Crystal  Symmetry  Case  Method  Cleavage energy Ecl [J/m²]
monoclinic Bi4Sb2Te9  #12  isolated sheet, 2L  PBE+D3(BJ)  0.45
GeSb2Te4  R3m  sheet, 2 layers  optB88-vdW  0.45